First-principles data

We ran rSCAN on KYHf<sub>2</sub>O<sub>6</sub> (Amm2, #38) (external pressure of 15 GPa) (remark: doubtful) and found that its electron effective mass is 0.77 mₑ.
We ran LDA on ScBiAl<sub>2</sub>O<sub>6</sub> (I-42m, #121) and found that its electron effective mass is 0.30 mₑ.